According to DFT-r2SCAN, vacancy-mediated silicon diffusion in Al1 Ir1 [No. 221] (substituting for Ir, as a complex with a vacant Ir site) (remark: not checked against measurements; the ideal crystal is unstable in this method; an upper bound; activation energies built on it missed their lab check) has an E_m (3D) of 3.94 eV and an E_saddle,max (solute hops) − E_min (solute–vacancy pair) of 0.84 eV.

According to DFT-HSE06, bismuth incorporated on the magnesium sublattice in Mg1 Se2 Zn1 [No. 115] (ordered alloy) (remark: a lower state may be missing) has a zero-phonon line energy E_ZPL for capture of a hole by the defect with charge 0 of 2.32 eV, a relaxation energy for hole capture in charge state 0 of 0.81 eV, an average phonon energy for hole capture in charge state 0 of 15 meV, a lower bound on the HR factor for hole capture at charge 0 of 52.7, a classical barrier height E_b for nonradiative h⁺ capture at q = 0 of 0.70 eV and a vertical emission energy for radiative hole capture by the 0 state of 1.51 eV.

According to r2SCAN molecular dynamics, a recoil event initiated on the sulfur sublattice of moly disulfide (2H polytype, bonded to 3 Mo, 150-atom supercell at 0 K, r2SCAN+rVV10 lattice, recoil along [-0.11 -0.89 1 -0.55], 104° off a bond direction, passing 1.1 Å from the S atom 4.7 Å ahead, single trajectory at 14.3 eV recoil) has a ΔE_pot at 3.65 fs (relative to the pristine crystal) of 0.61 eV, a ΔE_pot at 6.15 fs (relative to the pristine crystal) of 1.44 eV, a ΔE_pot at 8.73 fs (relative to the pristine crystal) of 2.40 eV, a ΔE_pot at 12.81 fs (relative to the pristine crystal) of 3.88 eV, a ΔE_pot at 18.71 fs (relative to the pristine crystal) of 5.64 eV and a ΔE_pot at 26.84 fs (relative to the pristine crystal) of 6.86 eV.

According to B2GP-PLYP-D3(BJ)//ωB97X-D3(BJ), the gas-phase dissociative ionization e⁻ + CoCp(CO)(SMe2) → Co(CO)(SMe2)⁺ + Cp + 2 e⁻ (remark: not checked against measurements; a ground state's spin is unsure) has a 0 K thermochemical threshold energy of 9.85 eV.